{"formula": "β-niobium oxynitride", "case": "point defect Vac_O", "xc": "r2SCAN with HSE06 band edges", "remark": "further charges may be stable", "charge-state transition level (2+/+) referenced to the VBM [eV]": 2.18, "charge-state transition level (2+/+) under the CBM [eV]": 0.58, "charge-state transition level (+/0) under the CBM [eV]": 0.33}
{"formula": "YAG garnet", "case": "point defect W_Y", "xc": "r2SCAN with HSE06 band edges", "charge-state transition level (0/−) referenced to the VBM [eV]": 5.96, "charge-state transition level (0/−) under the CBM [eV]": 0.30}
{"formula": "tricadmium silicate", "sg": "P4/nmm, no. 129", "case": "point defect Vac_O, on the 2c site with fractional coordinates (0.25, 0.25, 0.89)", "xc": "r2SCAN with HSE06 band edges", "remark": "further charges may be stable", "charge-state transition level (2+/0) referenced to the VBM [eV]": 2.04, "charge-state transition level (2+/0) under the CBM [eV]": 0.48}
{"formula": "zirconium nitride bromide", "sg": "R-3m, no. 166", "case": "point defect O_N", "xc": "r2SCAN+rVV10 with HSE06 band edges", "remark": "further charges may be stable", "charge-state transition level (+/0) referenced to the VBM [eV]": 2.27}